DFT results

crystal, space group, method, mean interband ε2 from 800 to 2500 nm
CaMgGa4, Immm, r2SCAN meta-GGA, 23
Nb6PdAu, Cmmm, r2SCAN meta-GGA, 63
Mg4IrPdGe2, P-6m2, r2SCAN meta-GGA, 16
Cu3SbS2, C2/m, r2SCAN meta-GGA, 18
Zr6Ru5Cu, Immm, r2SCAN meta-GGA, 38
Ca3Rh2Si4, C2/m, r2SCAN meta-GGA, 22
HfTi3Bi2As2, P3m1, r2SCAN meta-GGA, 34
ZnHf3N2, P63/mmc, r2SCAN meta-GGA, 39
YPtGe2, Cmcm, r2SCAN meta-GGA, 36
La2Pt2Cu, Immm, r2SCAN meta-GGA, 30
SrIr4Sn6, I-42m, r2SCAN meta-GGA, 8.5
ScNb5Ru6, P2/m, r2SCAN meta-GGA, 40